First-principles data

NaSe₂ (I4̄2d); r2SCAN+rVV10 shifted to the HSE06 gap; n⊥c (λ = 589 nm): 3.33; refractive index along the c axis at 589 nm: 2.65